Simulation summary

Formula & Space group & Case & Method & Remark & Result \\
\hline
cubic N1 W1 & Pm$\bar{3}$m & Br at an interstitial site, Br pushes one N aside and takes its lattice position, Br$_2$ atmosphere at 1 bar, barring compound formation & RPBE on rescaled r2SCAN geometries & not checked against measurements; the lowest interstitial has a host atom off its site, which may take a high barrier to reach; in the undisturbed crystal it would dissolve less, bind to vacancies much more strongly and perhaps move faster; the small cell strains the interstitial, raising its energy & common logarithm of the equilibrium Br-to-host atom ratio in solid solution at 100 °C -79.8; common logarithm of the equilibrium Br-to-host atom ratio in solid solution at 400 °C -46.0; common logarithm of the equilibrium Br-to-host atom ratio in solid solution at 800 °C -30.3 \\
cubic GaP & - & Ag dopant on a Ga site, lowest-energy structure taken separately for each charge & DD-r2SCAN & not checked against measurements & (-/2-) thermodynamic transition level above the valence band edge 0.88 eV; ∂(ε(-1/-2) − E$_{VBM}$)/∂P 5 meV/GPa; pressure derivative of the (-1/-2) level depth below the conduction-band minimum -23 meV/GPa \\
densified amorphous SiO2 & - & reaction Si-O + H2 → Si-H + H-O of one molecule with one Si-O bond, at one 1.65 Å bond picked for a low transition state, with the attacked Si bonded to 4 O, and the leaving O to 2 Si at an angle of 123° to the bond & transition-state theory on r2SCAN+rVV10 & not checked against measurements; the glass is a bond-switching model; may be several orders of magnitude too high; no tunnelling or back reaction & log10(k/s⁻¹) at 25 °C, with the molecule already next to the bond -17.0; reaction rate per bond at 25 °C in equilibrium with a gas reservoir at 1 bar (log10 of the value in s⁻¹) -23.2 \\
amorphous Si$_2$N$_2$O surface with 1.7 NH$_2$/nm², 3.4 OH/nm² and 3.4 NH/nm² & - & etch step (*N)(*O)2Si(OH) + H2O(g) → (*O)2Si(OH)2 + *NH (H2O breaking the Si-N back bond, with a neighbouring group of the surface as the proton's relay), scission of the 1.71 Å bond at the Si with starting bonds Si-O 1.62, 1.63, 1.63 Å and Si-N 1.71 Å, in-plane cell area 1.18 nm² & transition-state theory on RPBE//r2SCAN+rVV10 & r2SCAN+rVV10 missed its lab check on barriers; a higher saddle may lie on the way; a lower path may exist; its edge-sharing tetrahedra may be unusually reactive; one patch of a glass that a learned potential made; one site of one small amorphous model; the surface is metastable, as it has a lower form & log₁₀ of the barrier-crossing rate (s⁻¹ per free site) from the gas phase at 250 °C and 1 Torr -7.0; log₁₀ of the barrier-crossing rate (s⁻¹ per free site) from the gas phase at 600 °C and 1 Torr -3.8; base-10 logarithm of the first-order rate constant in s⁻¹ for reaction of the adsorbed reactant at 25 °C -7.6; base-10 logarithm of the first-order rate constant in s⁻¹ for reaction of the adsorbed reactant at 250 °C 0.9; base-10 logarithm of the first-order rate constant in s⁻¹ for reaction of the adsorbed reactant at 600 °C 5.4 \\
free-standing (0001) La$_2$O$_3$ slab (hexagonal, P-3m1) comprising 4 cation layers & - & 3 oxygen each replaced by 2 fluorine on each side per 53 Å² cell, 2×2 in-plane supercell, Miller indices from a 3.9×3.9×6.1 Å cell & r2SCAN+rVV10 & not checked against measurements; the film left that phase as it relaxed, and what it became depends on the search; the phase may yet survive in DFT & excess energy normalised to surface area, averaged over both sides, taking the crystal and free HF and H$_2$O at 0 K as zero -1.775 J m⁻²; energy relative to the bulk hexagonal (P-3m1) phase and free HF and H2O at 0 K -740.1 meV per cation; oxygen-to-fluorine substitution energy of the bare film per O replaced by 2 F (reactant HF, byproduct H$_2$O, negative if favorable) -3.055 eV; vacuum-level difference ΔE$_{vac}$ between the two sides (absolute value) 0.00 eV \\
the reaction TaBr5* → TaBr4* + Br* on Al-terminated Al3Ta(110) precovered with 7.2 Br per nm² & - & 1.4 nm² cell & harmonic transition-state theory on optB88-vdW//rev-vdW-DF2 & the same calculation in rev-vdW-DF2 missed its lab check on clean surfaces' barriers; the surface itself rearranges; the layer has a lower arrangement that the search missed; the layer rearranges into a higher form than its reference, and a lower one may exist; may include a further rebuilding of the surface; only an estimate, as no saddle converged; may be too fast, as any rise to the separated fragments isn't counted & lg(k$_{fwd}$/s⁻¹) at 200 °C 1.9; lg(k$_{fwd}$/s⁻¹) at 300 °C 3.8; lg(k$_{fwd}$/s⁻¹) at 400 °C 5.1 \\
amorphous In-Ga-Zn-O (In:Ga:Zn = 10:1:1) & - & O atom (bonded to 3 In and 1 Zn; 2.94 Å from the defect) at an O vacancy with one H 2.1 Å away (charge -1; as H on metal; the missing O was bonded to 3 In and 1 Zn; the metals nearest to the vacant site are In at 1.6 Å, In at 1.8 Å, Zn at 2.4 Å, In at 2.8 Å and In at 3.5 Å) & DFT-r2SCAN & not checked against measurements; a learned potential made the glass; it may ionize in a larger cell; metals trap two of the electrons, and in HSE06 such forms are almost never as stable as charge +1; without the cell's charged background, about 0.2 eV higher per unit of positive charge; with the core hole its sign may differ & initial-state oxygen 1s core-electron binding energy minus its mean value in the film without defects -0.10 eV; change in the atom's initial-state O 1s binding energy on introducing the defect 0.18 eV \\
amorphous Ga-Zn oxide (Ga:Zn = 2:1) & - & Zn atom (bonded to 5 O; 3.71 Å from the defect) at an O vacancy (charge 0; the missing O was bonded to 2 Ga and 1 Zn; nearest metals Ga at 1.4 Å, Ga at 1.6 Å, Zn at 2.4 Å, Ga at 3.1 Å and Ga at 3.3 Å) & DFT-r2SCAN & not checked against measurements; a learned potential made the glass; with the core hole its sign may differ & initial-state zinc 1s core-electron binding energy minus its mean value in the film without defects 0.17 eV; change in the atom's initial-state Zn 1s binding energy on introducing the defect -0.10 eV \\
β-Ga$_2$O$_3$ & C2/m & N dopant on an O site complexed with a Sn dopant on a Ga site, charge +1, spin 1/2, on the Ga site with 6 O at a mean 2.00 Å and the O site with 3 Ga at a mean 1.87 Å, about Cs symmetry, nucleus: Ga with 4 O at 1.82 to 1.89 Å, 3.46 Å from the atom with the most spin, mean of 2 alike & DD-PBE0 on HSE06 geometries & - & C$_Q$(⁶⁹Ga) 20.6 MHz; local spin population from Voronoi analysis -0.001 electrons \\
substitutional vanadium on an ruthenium site in a-Ru$_{46}$W$_{28}$N$_{26}$ & - & site-averaged & DFT-r2SCAN & not checked against measurements; a learned potential made the glass; other atoms move most in some hops; some hops don't start from their lowest state; some hops differ from the host atom's; only 2 sites gave a value; sites were chosen for an easy hop of the host's atom & difference in vacancy-mediated diffusion activation energy from Ru self-diffusion, taken as barrier difference less vacancy binding energy -0.67 eV \\
4H-SiC & P6$_3$mc & vanadium dopant on a Si site complexed with F at an interstitial site, 4H polytype, charge -2, spin 1, on the hexagonal site of Si, about Cs symmetry, nucleus: C with 3 Si at 1.83 to 1.84 Å and 1 V at 2.03 Å, 2.03 Å from the atom with the most spin & r2SCAN on HSE06 geometries & - & local spin population from Voronoi analysis 0.017 electrons \\
Mo(110)-(2×1)-O (θ = 1/2, 3-fold hollow sites) & - & surface Mo atom (bonded to O and 10 Mo, and to O of the adsorbate; 1.0 Å below the adsorbate-free surface's top heavy atom) beside reacted Hf(MeCp)2Me(OMe) (split into C13H17HfO (on Mo and O) and CH3 (on Mo)), surface coverage 0.55 nm⁻² & r2SCAN+rVV10 & other products may be lower & internuclear distance of the molybdenum-oxygen bond 2.09 Å; length of the shortest molybdenum–molybdenum bond 2.58 Å; upper end of the Mo–Mo bond-length range 3.28 Å; Mo–O bond length to the adsorbate 2.34 Å \\
W at the coincidence boundary between Rh (111) and Ti (0001) & - & solute substituted into the most open Rh site, one per 1.00 nm², 16:13 surface cells matched, rotation angle 13.9°, Ti strains 1.6% and 1.6% & DFT-r2SCAN & not checked against measurements; an idealized interface, with no sites tried inside the Ti & impurity segregation energy with respect to the substitutional position in bulk Rh (negative = attractive) 1.43 eV \\
otherwise bare GaAs(110) & - & reaction H* + H* → H2(g) (recombinative desorption) at two bonded surface atoms (Ga-H and Sb-H), surface cell area 1.35 nm² & r2SCAN+rVV10 & not checked against measurements & reaction energy including product desorption -0.11 eV; reaction energy to the adsorbed products, before desorption -0.19 eV; desorption energy of the gas-phase product 0.08 eV \\
polar Pca2₁ phase of HfO$_2$ with 9.38 cat.% Y and 9.38 cat.% V & - & cell and ions relaxed to zero stress, single Hf$_{26}$Y$_3$V$_3$O$_{64}$ SQS cell & r2SCAN+rVV10 & - & density 9.369 g/cm^3 \\
aqueous HF etching step breaking the Si-O bond of SiH(CH$_3$)$_2$-OSiH$_3$ (silylated oxide or low-k film cluster model) & - & 3 extra explicit H2O, [etchant] = 1 M, associative pathway & ωB97M-V/SMD//B3LYP-D4 & this method missed its lab check & gas-phase electronic component of the free-energy barrier at 25 °C 75.7 kJ mol⁻¹; continuum solvation contribution to the Gibbs energy of activation at 25 °C -46.6 kJ mol⁻¹; ΔZPE‡ at 25 °C 4.1 kJ mol⁻¹; finite-temperature enthalpy correction to the Gibbs free energy barrier (without ZPVE) at 25 °C -2.4 kJ mol⁻¹; −TΔS‡ at 25 °C 55.1 kJ mol⁻¹ \\
amorphous In-Ga-Zn oxide (In:Ga:Zn = 1:4:1) & - & Ga atom (bonded to 5 O; 3.92 Å from the defect) at an O vacancy (charge 0; the missing O was bonded to 2 Ga; nearest metals Ga at 1.7 Å, Ga at 1.7 Å, Zn at 2.7 Å, Ga at 2.9 Å and Zn at 3.1 Å) & LAK on r2SCAN geometries & such values missed their lab check; a learned potential made the glass; the sign means little, as η is near 1 & nuclear quadrupole coupling constant C_Q of ⁷¹Ga 18.9 MHz \\
hexagonal Al1 C1 Ta2 & P6$_3$/mmc & one added atom of titanium, having replaced one Al by kick-out, that Al pushed off its site & DFT-r2SCAN & - & Ti magnetic moment 0 Bohr magnetons; defect relaxation volume 15.4 Å³; nearest Ti–Al separation 2.79 Å; nearest Ti–Ta separation 2.90 Å \\
CO adsorbed on bare tetragonal SrTiO3(001), SrO-ended & - & coverage 0.83 per nm², intact & r2SCAN+rVV10 & the real surface's reconstruction is left out; a bond of the surface opens & net Bader charge of the adsorbate -0.22 e; adsorption-induced change in vacuum level, ΔE$_{vac}$ 0.82 eV \\
elementary step SiH$_4$* → SiH$_3$* + H* on the Si termination of NiSi$_2$(111) at 9.5 nm⁻² Cl precoverage & - & 1.15 nm² surface supercell & harmonic transition-state theory on optB88-vdW//rev-vdW-DF2 & the same calculation in rev-vdW-DF2 missed its lab check on clean surfaces' barriers; the surface itself rearranges; the layer rearranges into a higher form than its reference, and a lower one may exist & lg(k$_{fwd}$/s⁻¹) at 200 °C -6.6; lg(k$_{fwd}$/s⁻¹) at 300 °C -3.6; lg(k$_{fwd}$/s⁻¹) at 400 °C -1.6; log10(k$_{rev}$/s⁻¹) at 300 °C, per site at unit coverages 4.2; log10(s$_r$) at 300 °C, with s$_r$ the reactive sticking coefficient without blocking by the layer -14.7 \\
Pb/InP(110) (single adatom, bare surface) & - & - & transition-state theory on PBEsol with r2SCAN+rVV10's prefactor & the same calculation in r2SCAN+rVV10 missed its lab check on barriers & k$_{hop}$ per path along the easiest direction (T = 25 °C) 17000 s⁻¹; k$_{hop}$ per path along the easiest direction (T = 100 °C) 660000 s⁻¹; k$_{hop}$ per path along the easiest direction (T = 250 °C) 4.4e+07 s⁻¹; k$_{hop}$ per path along the easiest direction (T = 400 °C) 4.4e+08 s⁻¹ \\
HfO2 & Pca21 & F on O's site next to Ti on Hf's site, charge 0, spin 1/2, on the O site with 3 Hf at a mean 2.10 Å, about C1 symmetry, nucleus: O with 1 Ti at 2.09 Å and 3 Hf at 2.11 to 2.22 Å, 2.09 Å from the atom with the most spin & DFT-HSE06 & the electron may be partly the host's own & principal component of A(¹⁷O) with the smallest absolute value -4.13 MHz; ¹⁷O A-tensor eigenvalue of intermediate magnitude 4.14 MHz; largest-magnitude principal value of the ¹⁷O hyperfine tensor 5.10 MHz; core contribution to the ¹⁷O Fermi contact term 0.93 MHz \\
rock-salt MgO & - & Al dopant on a Mg site complexed with a B dopant on a Mg site, charge state +2 & DFT-r2SCAN & such values missed their lab check & initial-state O 1s BE shift vs. the perfect crystal (avg. of 2 atoms, 3.6 Å from defect center) 0.81 eV; defect-induced change in the 1s binding energy of one oxygen atom 4.4 Å from the center of the defect (initial-state model, relative to the perfect crystal) 0.79 eV \\
aqueous H$_2$O$_2$/F⁻ oxidation of the edge SiH(OH)-Si bond on an H-terminated Si10 cage representing Si(100) & - & stepwise oxidation by 1 molar preassociated etchant with 3 added explicit waters & PBE0-D3(BJ)/SMD//B3LYP-D4 & this method missed its lab check & free energy of the pre-reaction complex with respect to the isolated reactants at 25 °C 4.4 kJ mol⁻¹; G$_{rel}$ of the 1st TS (Si–O formation with 2-fold H transfer, 25 °C, separated reactants as reference) 61.7 kJ mol⁻¹; free energy of the adduct intermediate relative to the isolated reactants at 25 °C 48.5 kJ mol⁻¹; ΔG(isolated reactants → TS2) at 25 °C (Si-O formation, Si-Si and O-O cleavage and 2 H transfers in TS2) 47.4 kJ mol⁻¹; G$_{rel}$ of the product complex (25 °C, reference: infinitely separated reactants) -467.8 kJ mol⁻¹ \\